Simulation summary

CuGaSSe (I$\bar{4}$2d, no. 122), random-alloy phase; r2SCAN meta-GGA; ⟨d$_{NN}$(Cu–S)⟩: 2.29 Å; ⟨d$_{NN}$(Cu–Se)⟩: 2.42 Å; ⟨d$_{NN}$(Ga–S)⟩: 2.31 Å; ⟨d$_{NN}$(Ga–Se)⟩: 2.41 Å
MoTe$_{0.5}$S$_{1.5}$ (P6$_{3}$/mmc, no. 194), random-alloy phase; r²SCAN+rVV10; ⟨d$_{NN}$(Mo–S)⟩: 2.41 Å; ⟨d$_{NN}$(Mo–Te)⟩: 2.71 Å
Al$_{0.25}$Sc$_{3.75}$C$_{3}$ (I$\bar{4}$3d, no. 220), random-alloy phase; r2SCAN meta-GGA; ⟨d$_{NN}$(Sc–C)⟩: 2.25 Å; ⟨d$_{NN}$(Al–C)⟩: 2.03 Å
Y$_{0.667}$In$_{5.333}$WO$_{12}$ (R$\bar{3}$, no. 148), random-alloy phase; r2SCAN meta-GGA; ⟨d$_{NN}$(Y–O)⟩: 2.28 Å; ⟨d$_{NN}$(In–O)⟩: 2.20 Å
BaSn$_{0.25}$Nb$_{0.75}$O$_{3}$ (Pm$\bar{3}$m, no. 221), random-alloy phase; r2SCAN meta-GGA; ⟨d$_{NN}$(Nb–O)⟩: 2.05 Å; ⟨d$_{NN}$(Sn–O)⟩: 2.06 Å
CuInxB1−xSe2 (x = 0.75) (I-42d), random solid solution; r2SCAN meta-GGA; ⟨d$_{NN}$(In–Se)⟩: 2.61 Å; ⟨d$_{NN}$(B–Se)⟩: 2.13 Å
Ba$_{2}$Mn$_{0.5}$Zn$_{0.5}$ReO$_{6}$ (Fm$\bar{3}$m, no. 225), random-alloy phase; r²SCAN+U; ⟨d$_{NN}$(Mn–O)⟩: 2.16 Å; ⟨d$_{NN}$(Zn–O)⟩: 2.14 Å
As$_{0.25}$Al$_{1.75}$O$_{3}$ (R$\bar{3}$c, no. 167), random-alloy phase; r2SCAN meta-GGA; ⟨d$_{NN}$(Al–O)⟩: 1.93 Å; ⟨d$_{NN}$(As–O)⟩: 2.14 Å
Mn$_{0.75}$Ni$_{0.25}$TiO$_{3}$ (R$\bar{3}$, no. 148), random-alloy phase; r²SCAN+U; ⟨d$_{NN}$(Ni–O)⟩: 2.11 Å; ⟨d$_{NN}$(Mn–O)⟩: 2.18 Å
Gd1.5Y1.5GaO6 (Cmc21), random alloy; r2SCAN meta-GGA; ⟨d$_{NN}$(Gd–O)⟩: 2.38 Å; ⟨d$_{NN}$(Y–O)⟩: 2.36 Å
MnMg$_{0.25}$Al$_{0.75}$Ge (P4/nmm, no. 129), random-alloy phase; r2SCAN meta-GGA; ⟨d$_{NN}$(Mn–Al)⟩: 2.66 Å; ⟨d$_{NN}$(Mn–Mg)⟩: 2.79 Å; ⟨d$_{NN}$(Al–Ge)⟩: 2.69 Å; ⟨d$_{NN}$(Mg–Ge)⟩: 2.71 Å
Rh$_{0.508}$Cu$_{0.492}$ (Fm$\bar{3}$m, no. 225), random-alloy phase; r2SCAN meta-GGA; mean nearest-neighbour Cu–Cu distance: 2.60 Å; ⟨d$_{NN}$(Cu–Rh)⟩: 2.63 Å; mean nearest-neighbour Rh–Rh distance: 2.64 Å
CdS$_{0.743}$Te$_{0.257}$ (F$\bar{4}$3m, no. 216), random-alloy phase; r²SCAN+rVV10; ⟨d$_{NN}$(Cd–Te)⟩: 2.79 Å; ⟨d$_{NN}$(Cd–S)⟩: 2.55 Å
Cu$_{2}$Zn$_{0.75}$Fe$_{0.25}$SnS$_{4}$ (I$\bar{4}$2m, no. 121), random-alloy phase; r2SCAN meta-GGA; ⟨d$_{NN}$(Zn–S)⟩: 2.35 Å; ⟨d$_{NN}$(Fe–S)⟩: 2.32 Å
Cu$_{2}$ZnSi$_{0.375}$Sn$_{0.625}$S$_{4}$ (Pmn2$_{1}$, no. 31), random-alloy phase; r2SCAN meta-GGA; ⟨d$_{NN}$(Si–S)⟩: 2.17 Å; ⟨d$_{NN}$(Sn–S)⟩: 2.42 Å
Rh$_{0.508}$Al$_{0.492}$ (Fm$\bar{3}$m, no. 225), random-alloy phase; r2SCAN meta-GGA; mean nearest-neighbour Al–Al distance: 2.82 Å; ⟨d$_{NN}$(Al–Rh)⟩: 2.64 Å; mean nearest-neighbour Rh–Rh distance: 2.81 Å